According to vdW-DF2, a two-dimensional (2D) nanosheet of Ge1 Sb2 Se4 (remark: doubtful) has an ionization energy of 4.96 eV.